DFT results

Q: What does rev-vdW-DF2 give for the band of the Hf-O stretch of OH bonded to Hf (mixed with the antisymmetric Hf-O stretch of O bonded to two Hf; one mode per cell) at the reacting site after the step Hf-O-H* + HfCl4 → Hf-O-HfCl3* + HCl (earlier: HfCl4 binds at O-H and loses Cl as HCl, then H2O replaces the grafted group's Cl with OH, releasing HCl (three times)) on SiO2(101) (α-cristobalite, 4.9 single silanols/nm²) (1.6 nm² supercell) (remark: not checked against measurements; the product may have lower forms; less sure, as it couples to atoms that were held)?
A: The IR band intensity per simulation cell (electric field along the surface normal) is 0.3 km/mol.